First-principles data

- magnesium vanadium oxide (Mg$_3$V$_2$O$_8$) [Cmce], cobalt replacing magnesium (site 1 of 2), on 1 of 6 sublattice sites: PBEsol substitution energy 4.56 eV
- Sr-Ga-Al-Sn compound Sr$_5$Ga$_2$Al$_3$Sn [P$\bar{6}$m2], zinc replacing gallium, on 1 of 6 sublattice sites: HSE06 (remark: doubtful: it includes the strain energy of another functional's geometry) substitution energy 0.65 eV